Computed values

Crystal & Symmetry & System & Theory & Result \\
\hline
(10-10) D019 Ti$_{3}$In surface & P6$_{3}$/mmc, no. 194 & 5.1 Å slab & PBEsol & surface energy γ 1.7 J/m2 \\
ZrCoSi3 & Cmmm & (100) surface, 7.6 Å film & LDA & WF 4.7 eV \\